Calculated properties

## Gd2IrTe (P21/m)
a learned potential, on a structure that the potential relaxed and DFT didn't results
volume by a learned potential, on a structure that it relaxed and DFT didn't: 25.41 Å³ per atom
formation energy by a learned potential, on a structure that it relaxed and DFT didn't: -1.190 eV per atom
energy above rivals by a learned potential, on a structure that it relaxed and DFT didn't: 5 meV per atom